Computed values

Nb2Re2S7Te (space group Pm), uniaxial [010] strain of +1% by rVV10 => harmonic mean of the directional hole effective masses 1.032 m0, elastic strain energy 1.032 meV atom⁻¹, axial stress under uniaxial loading (tensile positive) 1.639 GPa
Li2HfZr3N6 (space group Cm), external pressure of 6 GPa by DFT-HSE06 => calculated band gap Eg 2.7 eV
SiH2Br2 (space group C2/c), at 4 GPa by r2SCAN+D3(BJ) => CBM effective mass 0.50 m0
SnSi8C (space group R3m) by optB86b-vdW (remark: doubtful: it includes the strain energy of another functional's geometry) => enthalpy of formation 0.3 eV per atom
Sc2CuAl3 (space group P3m1), at the lattice parameters of Sc2CuGa3 by PET-OMAD-S (machine-learned potential) => shear modulus (VRH average) 64.50 GPa, polycrystalline Young's modulus (Hill) 159.0 GPa, elastic tensor component C11 204.4 GPa, elastic tensor component C12 84.07 GPa, elastic tensor component C13 56.70 GPa, elastic tensor component C33 125.2 GPa
Ca2FeRu3Si2P2 (space group C2) by DFT-r2SCAN => lattice constant a 5.740 Å, lattice parameter b 9.674 Å, c-axis length 5.741 Å, theoretical density 5.806 g cm⁻³, average nearest-neighbor distance 2.448 Å
Ni6In2SnSb (space group Pmm2) by PET-OMat-S (machine-learned potential) => bulk elastic modulus 123 GPa
CSe2 (space group Pnma) by r2SCAN+D3(BJ) (remark: without LO-TO splitting) => maximum zone-center phonon frequency (no LO-TO splitting) 1323 1/cm
Mn3Sn (space group Fm-3m), uniaxial [001] strain of -1.5% by OFR2 (remark: not the ground state) => net magnetization 1.8 Bohr magnetons per atom
Ga5AlP2Sb4 (space group C2), (001)-plane biaxial strain: -0.8% by DFT-PBEsol => CBM effective mass 0.06 m0
BaSrCa2Sb2O (space group I4mm) by PBEsol+D3(BJ) (remark: doubtful: it includes the strain energy of another functional's geometry) => enthalpy of formation -1.7 eV per atom
AgSn2Se3 (space group C2/m), Immm order by DFT-PBEsol => D(E) averaged from about 0.4 eV below to about 0.4 eV above EF 0.309 states/eV per atom